r²SCAN on HSE06 geometries predicts that a pair made of a nitrogen substitutional and a tin substitutional in diamond cubic Si (charge 0, spin 1/2, about C3v symmetry, nucleus: Si with 4 Si at 2.35 to 2.37 Å, 7.63 Å from the atom with the most spin, mean of 3 alike) has a local spin population from Voronoi analysis of 0.006 electrons.